Computed values

At the HSE06 ΔSCF on r2SCAN+rVV10 geometries level, a C atom (bonded to 2 H and 2 F) of gaseous difluoromethane (CH2F2) (isolated gas-phase molecule) shows a C 1s binding energy (referenced to the vacuum level, calibrated to one measured line) of 296.44 eV and an EB(C 1s) − EB(C 1s of C bonded to 4 H in gas-phase CH4) of 5.60 eV.
At the PBE0-D3(BJ)//ωB97X-D3(BJ) level, the gas-phase dissociative electron attachment e⁻ + In(allyl)2 → In(allyl) + allyl⁻ (remark: not checked against measurements; a structure keeps a stray imaginary mode) shows a thermodynamic threshold (T = 0 K) of -0.10 eV.